Simulation summary

## Ca3Ag5Ga6 (Immm)
DFT-r2SCAN results
interband ε2 (0.5 eV): 82
interband ε2 (0.75 eV): 72
interband ε2 (1 eV): 51
interband ε2 (1.25 eV): 36
interband ε2 (1.5 eV): 29
interband ε2 (2 eV): 18

## SrLa2Co3O9 (#15)
r²SCAN+U results
mean Bader charge (Sr): 1.63 e
mean Bader charge (La): 2.17 e
mean Bader charge (Co): 1.72 e
mean Bader charge (O): -1.24 e

## Ba3Sn2Sb4 (#15)
r²SCAN+rVV10 shifted to the HSE06 gap results
refractive index at 589 nm (at 52° from a): 3.20
refractive index at 589 nm (at 20° from c): 3.82
refractive index at 589 nm (along b): 4.09

## (H3O)(HF)3F (#2)
r²SCAN+rVV10 results
electron mass (at 4° from [10−1]): 0.55 m_e
electron mass (at 12° from [111]): 0.59 m_e
electron mass (at 6° from [1−11]): 0.62 m_e

## LiTlF4 (#88)
DFT-r2SCAN results
volume: 11.8 Å³ per atom

## CuCrSe4 (#14)
DFT-r2SCAN results
volume: 19.3 Å³ per atom

## WMo3 (Pm-3n)
DFT-r2SCAN results
absorption of a small sphere in water (400 to 700 nm): 9.9 μm²/μm³
absorption of a small sphere in water (700 to 1350 nm): 2.5 μm²/μm³

## Zr3RuZn2 (#164)
DFT-r2SCAN results
plasma frequency: 2.01 eV
rms Fermi velocity: 2.65 ×10⁵ m/s
resistivity times mean free path: 36.1 ×10⁻¹⁶ Ω m²
lowest plasma frequency: 1.66 eV
highest plasma frequency: 2.16 eV
resistivity times mean free path along best axis: 32.1 ×10⁻¹⁶ Ω m²

## La5Ni6Ga11 (#65)
DFT-r2SCAN results
resistivity times mean free path along worst axis: 73.4 ×10⁻¹⁶ Ω m²

## Ca10O(PO4)6 (P-6)
DFT-r2SCAN results
mean electron effective mass: 1.10 electron masses

## Sc2Rh2Au (#127)
DFT-r2SCAN results
colour CIELAB (L*): 78
colour CIELAB (a*): 2
colour CIELAB (b*): 3
colour CIELAB (C*): 4

## Ba5Hg (#12)
DFT-r2SCAN results
nearest neighbours (Ba–Hg): 3.53 Å
nearest neighbours (Ba–Ba): 4.04 Å

## Ca2Ni3CuGe4 (#115)
DFT-r2SCAN results
absorption of a small sphere in water (400 to 700 nm): 30 μm²/μm³
absorption of a small sphere in water (700 to 1350 nm): 4.9 μm²/μm³

## Mn3Ni (#123)
DFT-r2SCAN results
field gradient Vzz (Ni): -2.90 ×10²¹ V/m²
field gradient's asymmetry (Ni): 0.05
quadrupole coupling size (Ni): 11.4 MHz
highest NQR line (Ni): 5.69 MHz

## Ba3Sc2O7 (#139)
DFT-r2SCAN results
states at the Fermi level per eV per atom of its element (Ba 5d): 0.060
states at the Fermi level per eV per atom of its element (Sc 3d): 0.038
states at the Fermi level per eV per atom of its element (O 2p): 1.02

## NaCu2AmF8 (#97)
r²SCAN shifted to the HSE06 gap results
refractive index at long wavelengths: 1.63
electronic permittivity: 2.64
refractive index at 589 nm: 1.68
birefringence at long wavelengths: 0.081
birefringence at 589 nm: 0.117
Abbe number: 10

## CaRhPtSi2 (I-4m2)
DFT-r2SCAN results
width of hyperbolic range: 0.00 eV
mean interband ε2 from 800 to 2500 nm: 32

## Sr5Mg2Zn (#55)
DFT-r2SCAN results
net magnetic moment: 0.00 μB per atom

## VCoRuAl (F-43m)
DFT-r2SCAN results
bulk modulus: 219 GPa

## Ir2AuB2 (#139)
DFT-r2SCAN results
formation energy: -0.16 eV per atom

## C8H14F2O5 (P-1)
r²SCAN+rVV10 results
gap slope with pressure: 67.7 meV/GPa
theoretical gap slope with log volume: -0.80 eV
theoretical least direct gap slope with log volume: -0.99 eV
hydrostatic bulk modulus: 11.9 GPa

## LaCuAl2 (#63)
DFT-r2SCAN results
elastic constant (C11): 117 GPa
elastic constant (C12): 69.9 GPa
elastic constant (C13): 38.8 GPa
elastic constant (C22): 118 GPa
elastic constant (C23): 52.5 GPa
elastic constant (C33): 161 GPa

## Ba2Ni5Ga4 (#69)
DFT-r2SCAN results
formation energy: -0.31 eV per atom

## ordered K0.6Na0.4I (#71)
r²SCAN shifted to the HSE06 gap with spin–orbit coupling results
onset of direct absorption at 1 per μm: 4.54 eV
theoretical onset above band gap: 0.04 eV
onset of direct absorption at 10 per μm: 5.67 eV
direct absorption at 589 nm: 0.00 per μm
efficiency of an ideal solar cell 0.5 μm thick by direct absorption: 0.0 %